1. SrEuO(BO3) in Pnma: DFT (r2SCAN) effective density of states in the valence band at 300 K 2.5e+20 cm⁻³, splitting between the top valence band and the next same-spin band 0.00 eV, ΔE to VB top of opposite spin 0.92 eV
2. Sc3GaAl2 in P4/mmm: DFT (r2SCAN) ρλ along the worst axis 21.1 ×10⁻¹⁶ Ω m²